crystal & system & functional & remark & electric quadrupole coupling constant C_Q of the O-17 nucleus [MHz] \\
\hline
low-density amorphous InGaZnO$_4$ (5.53 g/cm³) & O atom (bonded to 1 In, 2 Ga and 1 Zn at 1.91 to 2.39 Å), defect-free quenched configuration #5 & r²SCAN with semicore states & such values missed their lab check; a learned potential made the glass & -2.14 \\